Computed values

* amorphous HfO2 with a surface OH density of 6.7 nm⁻², surface Hf atom (bonded to 6 O, and to O of the adsorbate; 3.1 Å below the adsorbate-free surface's top heavy atom; one of 2 alike) beside adsorbed atomic O, adsorbed at an areal density of 0.84/nm²: r2SCAN ΔSCF on r2SCAN+rVV10 geometries (remark: its lab check passed, but had no case like this; one small patch, and a learned potential made the glass; its calibration, in a metal, may not carry over; a bond of the surface opens; less sure for a transition metal in a compound) binding energy E_b of the hafnium 4f7/2 level with respect to the vacuum level of the surface without adsorbates (calibrated to one measured line) 20.75 eV
* hydroxylated α-cristobalite SiO2(101) (single silanols, 4.9 OH/nm²), Hf atom (in C7H11HfN; bonded to N and 5 C, and to 2 O of the surface) of the adsorbed product of the step O-Hf(C5H5)(NMe2)2* + H → O-Hf(C5H5)(NMe2)* + HNMe2 (earlier: HfCp(NMe2)3 binds at O-H and loses NMe2 as HNMe2), adsorbed at an areal density of 0.61/nm²: PBEsol ΔSCF on r2SCAN+rVV10 geometries (remark: its lab check passed, but had no case like this; its calibration, in a metal, may not carry over; the product may have lower forms; about the mean of a spin-split line; less sure for a transition metal in a compound) binding energy E_b of the hafnium 4f7/2 level with respect to the vacuum level of the surface without adsorbates (calibrated to one measured line) 20.62 eV